Calculated properties

* In0.5Al0.3125Ga0.1875As/In0.125Ga0.875As0.125Sb0.875 heterostructure, (001) orientation, at the in-plane lattice constant of InP: HSE06+SOC CBM of the second layer relative to the first layer 0.421 eV, VBM of the first layer relative to the second layer -1.02 eV, computed band gap Eg of the first layer 1.11 eV, computed band gap Eg of the second layer 0.517 eV
* cubic GeTe(111)/α-Zn2SiO4(21-31) heterointerface: r2SCAN+rVV10 with HSE06 band edges VBM of the film relative to the substrate 3.49 eV, CBM of the film relative to the substrate -1.07 eV
* Fm-3m NaCl(100) on Fm-3m KI(100): r2SCAN+rVV10 with HSE06 band edges VBM of the film relative to the substrate -1.74 eV, CBM of the film relative to the substrate 0.235 eV
* monoclinic InGa3N4(010) [wurtzite (11-20)]/cubic Si(100) heterointerface: r2SCAN+rVV10 with HSE06 band edges VBM of the film relative to the substrate -1.77 eV, CBM of the film relative to the substrate -0.700 eV
* Ce(001) on a LiF(110) substrate: r2SCAN+rVV10 (remark: this method failed a lab check: a work of adhesion's change between two substrates) work of separation 0.690 J/m², work of adhesion (capped at twice the metal surface energy) 0.688 J/m², Young contact angle θY 122 deg
* GaSb0.9375As0.0625/AlAs heterostructure, (001) orientation, at the in-plane lattice constant of In0.875Ga0.125As0.1875P0.8125: HSE06+SOC CBM of the second layer relative to the first layer -0.283 eV, VBM of the first layer relative to the second layer 1.28 eV, computed band gap Eg of the first layer 0.670 eV, computed band gap Eg of the second layer 1.67 eV
* P-3m1 MgI2(0001) on R-3c Al2O3(0001): r2SCAN+rVV10 with HSE06 band edges VBM of the film relative to the substrate 0.632 eV, CBM of the film relative to the substrate -3.43 eV
* hexagonal MoSe2(0001) on a trigonal Se(10-10) substrate: r2SCAN+rVV10 work of separation 0.261 J/m², smallest cross-interface atomic separation 3.32 angstrom, potential step due to the interface dipole 0.0545 eV
* cubic LuS(100) on an orthorhombic AlInN2(010) [wurtzite (10-10)] substrate: r2SCAN+rVV10 with HSE06 band edges (remark: this method failed a lab check: a barrier's change between two metals on one substrate) n-type Schottky barrier 0.393 eV, p-type Schottky barrier 2.12 eV
* cubic ScF3(110) on a rhombohedral IrF3(10-14) substrate: r2SCAN+rVV10 work of separation 2.02 J/m², smallest cross-interface atomic separation 1.98 angstrom, potential step due to the interface dipole 0.842 eV
* cubic CeO2(110)/tetragonal CuGaSe2(110) heterointerface: r2SCAN+rVV10 with HSE06 band edges VBM of the film relative to the substrate -2.24 eV, CBM of the film relative to the substrate -0.122 eV
* Sr on amorphous ZrO2: r2SCAN (remark: a learned potential made the glass; this method failed a lab check: effective work function on HfO₂) effective work function 3.56 eV
* monoclinic Ni3Sn4(001) on a tetragonal InGaSb2(001) [zincblende (100)] substrate: r2SCAN+rVV10 (remark: this method failed a lab check: work of separation) work of separation 1.20 J/m²
* film of HfC on BeTe(001): r2SCAN energy per unit interface area 0.882 J/m²
* BiGaO3/NaSbO3 on SrTiO3(001): a dielectric-dependent hybrid+SOC VBM of the first layer relative to the second layer 1.70 eV, computed band gap Eg of the first layer 3.19 eV, computed band gap Eg of the second layer 3.31 eV
* hexagonal Ti(0001) on a rosiaite-type PbSb2O6(10-11) substrate: r2SCAN+rVV10 with HSE06 band edges (remark: this method failed a lab check: a barrier's change between two metals on one substrate) n-type Schottky barrier 0.454 eV, p-type Schottky barrier 2.76 eV
* δ-Ni2Si(100) on a rhombohedral BaSiF6(10-10) substrate: r2SCAN+rVV10 smallest cross-interface atomic separation 2.12 angstrom, potential step due to the interface dipole 0.983 eV
* hexagonal Ta5N6(10-12) on a tetragonal GeO2(101) substrate, coincidence cell 2: r2SCAN+rVV10 (remark: this method failed a lab check: work of separation) work of separation 2.80 J/m²
* cubic RbBr(100)/orthorhombic Rb2S5(001) heterointerface: r2SCAN+rVV10 with HSE06 band edges VBM of the film relative to the substrate -1.33 eV, CBM of the film relative to the substrate 1.27 eV
* body-centered tetragonal In(101) on a cubic Ge(100) substrate, coincidence cell 2: r2SCAN+rVV10 smallest cross-interface atomic separation 2.74 angstrom, potential step due to the interface dipole -0.409 eV
* cubic RbCl(100)/rock-salt LuN(100) heterointerface, coincidence cell 2: r2SCAN+rVV10 with HSE06 band edges VBM of the film relative to the substrate -4.02 eV, CBM of the film relative to the substrate 1.21 eV
* tetragonal V2CoOs (space group P4/mmm, no. 123): r2SCAN bulk modulus K 256 GPa
* rhombohedral CdCl2(0001)/tetragonal PbTiO3(100) heterointerface: r2SCAN+rVV10 with HSE06 band edges VBM of the film relative to the substrate -2.83 eV, CBM of the film relative to the substrate -0.829 eV
* Hf5Al4 (space group P63/mcm): r2SCAN computed band gap 0.00 eV